PET-OMat-S (machine-learned potential) predicts that orthorhombic Co3FeGa2 (Cmmm) has a volume of 11.8 Å³ per atom.